Simulation summary

compound  symmetry  functional  result  expt.
CuGaI4  I-4  r²SCAN+rVV10  electron mass (in the ab plane) 0.78 m_e; electron mass (along c) 1.2 m_e  -
monoclinic CsTlHgS$_2$  P2/c, #13  r²SCAN+rVV10  electron mass (at 12° from [10−1]) 0.36 m_e; electron mass (along b) 0.38 m_e; electron mass (at 7° from [101]) 0.48 m_e  -
rhombohedral KCeSeS  R3m, #160  r²SCAN+rVV10  electron mass (in the ab plane) 12 m_e  -
orthorhombic Zn(OH)F  Pnma, #62  r2SCAN meta-GGA  electron mass (along a) 0.39 m_e; electron mass (along b) 0.40 m_e; electron mass (along c) 0.46 m_e  -
Cs2Rb2P2O7  C2/m  r2SCAN meta-GGA  electron mass (at 20° from the normal to the bc plane) 0.41 m_e; electron mass (along b) 0.44 m_e; electron mass (at 20° from c) 0.53 m_e  -
RbLi2Ga2(BO3)3  P2/c  r2SCAN meta-GGA  electron mass (at 26° from [10−1]) 0.50 m_e; electron mass (at 12° from [101]) 0.54 m_e; electron mass (along b) 0.56 m_e  -
monoclinic PdP$_2$S$_6$  C2, #5  r²SCAN+rVV10  electron mass (at 4° from a) 0.55 m_e; electron mass (along b) 1.1 m_e; electron mass (at 4° from the normal to the ab plane) 1.4 m_e  -
monoclinic CuIrS$_2$  P2/m, #10  r2SCAN meta-GGA  electron mass (at 9° from [10−1]) 0.28 m_e; electron mass (along b) 0.41 m_e; electron mass (at 10° from [101]) 0.44 m_e  -
NaPrFeH6  P3m1  r2SCAN meta-GGA  electron mass (in the ab plane) 0.89 m_e; electron mass (along c) 1.5 m_e  -
K2Nd(NO3)5·2H2O  Fdd2  r2SCAN meta-GGA  electron mass (along a) 9.9 m_e; electron mass (along c) 30 m_e  -
C12H13CdNO6S2  P21, monoclinic  r²SCAN+rVV10  electron mass (along b) 3.7 m_e; electron mass (along a) 6.6 m_e  -
trigonal PbHoInBr$_6$  P$\bar{3}$1c, #163  r²SCAN+rVV10  electron mass (in the ab plane) 1.1 m_e; electron mass (along c) 1.5 m_e  -
tetragonal Rb$_3$CrF$_7$  P4/mbm, #127  r²SCAN+U  electron mass (along c) 8.9 m_e  -
orthorhombic NaBaAlF$_6$  Pna2$_1$, #33  r2SCAN meta-GGA  electron mass (along a) 0.52 m_e; electron mass (along b) 0.56 m_e; electron mass (along c) 0.60 m_e  -
monoclinic TlUCl$_6$  C2/m, #12  r²SCAN+rVV10  electron mass (along a) 2.6 m_e; electron mass (along b) 30 m_e  -
orthorhombic SiO$_2$  Cmcm, #63  r2SCAN meta-GGA  electron mass (along c) 0.59 m_e; electron mass (along b) 0.66 m_e; electron mass (along a) 0.68 m_e  SiO2 (amorphous): electron mass 0.5 m_e (film, tunnelling effective mass, thermally grown thin oxide, Fowler-Nordheim tunnelling)
orthorhombic Rb$_2$PdS$_2$  Immm, #71  r²SCAN+rVV10  electron mass (along a) 0.51 m_e; electron mass (along b) 0.91 m_e; electron mass (along c) 13 m_e  -
triclinic C$_{26}$H$_{20}$B$_2$Br$_2$N$_4$O$_4$  P$\bar{1}$, #2  r²SCAN+rVV10  electron mass (along a) 3.3 m_e  -
orthorhombic CuSbOSe  Aem2, #39  r2SCAN meta-GGA  electron mass (along c) 0.30 m_e; electron mass (along b) 0.33 m_e; electron mass (along a) 0.70 m_e  -
AcNiPuS4  P-1  r2SCAN meta-GGA  electron mass (at 6° from b) 2.7 m_e; electron mass (at 13° from [101]) 15 m_e; electron mass (at 23° from [10−1]) 23 m_e  -
orthorhombic Ni$_3$MoO$_4$(TeO$_3$)$_2$  P2$_1$2$_1$2$_1$, #19  r²SCAN+U  electron mass (along a) 6.3 m_e; electron mass (along b) 22 m_e  -
tetragonal In$_3$IBr$_2$  I4/mmm, #139  r²SCAN+rVV10  electron mass (in the ab plane) 0.32 m_e; electron mass (along c) 0.30 m_e  -
tetragonal CsKCdF$_4$  I4mm, #107  r2SCAN meta-GGA  electron mass (in the ab plane) 0.51 m_e; electron mass (along c) 0.56 m_e  -
C11H12Cl2  P-1  r²SCAN+rVV10  electron mass (at 12° from [011]) 1.4 m_e; electron mass (at 15° from [01−1]) 4.4 m_e; electron mass (at 16° from the normal to the bc plane) 7.4 m_e  -
monoclinic K$_2$Cr$_2$SnS$_6$  C2/m, #12  r2SCAN meta-GGA  electron mass (at 2° from a) 1.2 m_e; electron mass (along b) 1.9 m_e; electron mass (at 2° from the normal to the ab plane) 11 m_e  -
triclinic SrMoF$_6$  P$\bar{1}$, #2  r²SCAN+U  electron mass (at 10° from [110]) 21 m_e; electron mass (at 18° from [1−11]) 38 m_e  -
Mg2SnF6  P-31m  r2SCAN meta-GGA  electron mass (in the ab plane) 0.82 m_e; electron mass (along c) 0.72 m_e  -
monoclinic CsYAs$_2$S$_7$  C2, #5  r²SCAN+rVV10  electron mass (at 8° from the normal to the bc plane) 0.36 m_e; electron mass (along b) 0.50 m_e; electron mass (at 8° from c) 2.8 m_e  -
rhombohedral CsPaSb$_2$  R$\bar{3}$m, #166  r²SCAN+rVV10  electron mass (in the ab plane) 16 m_e; electron mass (along c) 11 m_e  -
orthorhombic BaCaAl$_4$O$_8$  Imm2, #44  r2SCAN meta-GGA  electron mass (along b) 0.41 m_e; electron mass (along c) 0.42 m_e; electron mass (along a) 0.46 m_e  -
alpha-Gd$_2$NCl$_3$  -  r2SCAN meta-GGA  electron mass (along c) 8.7 m_e; electron mass (along b) 19 m_e  -
RbMn3O6  C2/m  r²SCAN+U  electron mass (along b) 1.8 m_e; electron mass (along a) 2.0 m_e  -